With GGA-PBEsol, we obtain for SiZrO4 (space group Cmmm, orthorhombic) a lowest optical phonon frequency at Γ (imaginary shown as negative) of 135.6 1/cm. Calculations on Al3GaO6 (space group Cm, monoclinic) with PET-OMAD-S (machine-learned potential) yield a lowest optical phonon frequency at Γ (imaginary shown as negative) of 156.7 1/cm. With PET-MAD-S 1.6 (machine-learned potential), we obtain for HfWSe4 (space group Pc, monoclinic) a lowest optical phonon frequency at Γ (imaginary shown as negative) of 47.63 1/cm. With PET-MAD-S 1.6 (machine-learned potential), we obtain for ScH2F (space group P4/mmm, tetragonal) a lowest optical phonon frequency at Γ (imaginary shown as negative) of -185.0 1/cm. Calculations on SiGe (space group Pmma) with r²SCAN yield a lowest optical phonon frequency at Γ (imaginary shown as negative) of 108.3 1/cm. Calculations on SnZnO2 (space group P4mm, tetragonal) with SevenNet-l3i5+D3(BJ) (machine-learned potential) yield a lowest optical phonon frequency at Γ (imaginary shown as negative) of -147.5 1/cm. Calculations on CrTeMoO9 (space group Amm2, orthorhombic) with MACE-MPA-0 (machine-learned potential) yield a lowest optical phonon frequency at Γ (imaginary shown as negative) of -432.0 1/cm. With GGA-PBEsol, we obtain for Cd3Be3S5Se (space group P3m1, trigonal) a lowest optical phonon frequency at Γ (imaginary shown as negative) of 29.39 1/cm, a mean electronic dielectric constant ε_∞ of 6.088 and a long-wavelength refractive index n_∞ averaged over polarisation directions of 2.467. Calculations on AuCu3-type YIn3 (space group Pm-3m, cubic) with PET-OMat-S (machine-learned potential) yield a lowest optical phonon frequency at Γ (imaginary shown as negative) of 87.47 1/cm. Calculations on MgCu3S2Se2 (space group P3m1) with GGA-PBEsol yield a lowest optical phonon frequency at Γ (imaginary shown as negative) of 37.18 1/cm. With GGA-PBEsol, we obtain for Cd2MnZnTe4 (space group Cm) a lowest optical phonon frequency at Γ (imaginary shown as negative) of 28.41 1/cm. Calculations on Na4LiBr5 (space group I4/mmm, tetragonal) with PET-MAD-S 1.6 (machine-learned potential) yield a lowest optical phonon frequency at Γ (imaginary shown as negative) of -85.02 1/cm.